DFT results

one Cs atom on free-standing monolayer 1T-PtS2 with two S vacancies, one in each face and as close as they can be, at the transition state for passing through by r2SCAN+rVV10 → sheet deformation energy 4.69 eV